Calculated properties

| Formula | Case | Method | Remark | Result |
|---|---|---|---|---|
| amorphous InGaZnO4 generated with a cooling rate of 3 K/ps | Zn atom (bonded to 4 O; 3.48 Å from the defect) at an O vacancy holding two H (charge 0; as two H on metals; the missing O was bonded to 2 In and 1 Ga; nearest metals Ga at 1.9 Å, In at 2.0 Å, In at 2.5 Å, Zn at 3.1 Å and Ga at 3.4 Å) | r²SCAN | such values missed their lab check; a learned potential made the glass; the sign means little, as η is near 1 | ⁶⁷Zn quadrupole coupling C_Q (eQV_zz/h) -20.9 MHz; electric field gradient asymmetry parameter 0.95 |
| amorphous In-Zn-O with In:Zn = 1:5 | Zn atom (bonded to 4 O; 3.19 Å from the defect) at an O vacancy holding one H (charge +1; as H on metal; the missing O was bonded to 1 In and 3 Zn; nearest metals Zn at 1.9 Å, Zn at 2.0 Å, In at 2.4 Å, Zn at 2.8 Å and Zn at 3.1 Å) | r²SCAN | such values missed their lab check; a learned potential made the glass | ⁶⁷Zn quadrupole coupling C_Q (eQV_zz/h) 16.0 MHz; electric field gradient asymmetry parameter 0.78 |
| amorphous 1:1:4 indium-gallium-zinc oxide | Zn atom (bonded to 4 O at 1.91 to 2.04 Å) (the lower in coupling of 2 such), defect-free, quenched sample 3 | r²SCAN with semicore states | such values missed their lab check; a learned potential made the glass | ⁶⁷Zn quadrupole coupling C_Q (eQV_zz/h) 14.3 MHz |
| amorphous 5:1:6 indium-gallium-zinc oxide | Zn atom (bonded to 4 O; to 5 O without the defect; 2.61 Å from the defect) at an O vacancy (charge +2; the missing O was bonded to 2 In and 2 Zn; nearest metals In at 2.5 Å, Zn at 2.6 Å, Zn at 2.6 Å, Zn at 2.6 Å and In at 2.7 Å) | r²SCAN | such values missed their lab check; a learned potential made the glass | ⁶⁷Zn quadrupole coupling C_Q (eQV_zz/h) 34.3 MHz; electric field gradient asymmetry parameter 0.45 |